crystal; case; functional; remark; result
amorphous SiO2 surface bearing 4.1 OH groups per nm²; "reaction O-H* + Ru(EtCp)2 → O-Ru(EtCp)* + EtCpH (Ru(EtCp)2 = bis(ethylcyclopentadienyl)ruthenium) at a full inhibitor layer of bis(dimethylamino)dimethylsilane (bound by SiMe2(NMe2)2 + H* → SiC4H12N* + C2H7N; 2.1 per nm²), surface cell area 1.45 nm², p = 10 Pa"; transition-state theory on HSE06-D3(BJ)//r2SCAN+rVV10; "not checked against measurements; one patch of a glass that a learned potential made; the slab has a lower form; with estimated vibrations"; "Arrhenius activation energy of the reaction from the adsorbed state at 250 °C 3.44 eV; log10[k(250 °C)/s⁻¹] for the adsorbed precursor state reacting -22.1; log10 of the rate constant of the reverse reaction in s⁻¹ at 250 °C 7.3; log10 of the reaction probability at 250 °C -33.1"
bare Ru(0001); "reaction RuO4 → RuO3* + O* at a full inhibitor layer of 3-hexyne (bound by hexyne → C6H9* + ½ H2; 3.2 per nm²), less one molecule per cell,, 1.57 nm² cell, gas at 10 Pa"; transition-state theory on r2SCAN+rVV10; "not checked against measurements; from a constrained structure, not a true saddle; with estimated vibrations"; "Arrhenius activation energy of the reaction from the adsorbed state at 250 °C 0.17 eV; log10(A / s⁻¹) for the reaction from the adsorbed state at 250 °C 13.2; log10[k(250 °C)/s⁻¹] for the adsorbed precursor state reacting 11.6; log10 of the reaction probability at 250 °C 0.0"